[LDA] δ-Al3Ni2 (P-3m1): calculated band-gap energy = 0.0 eV
[revTPSS] Sc6WO12 (R-3): calculated band-gap energy = 3.3 eV
[HSE06] FeNi3Cu4 (I4/mmm), at 15 GPa: calculated band-gap energy = 0.0 eV
[HSE06] Sn2BiSbS5 (Cmc21), at the lattice parameters of Sn2BiSbSe5: calculated band-gap energy = 0.8 eV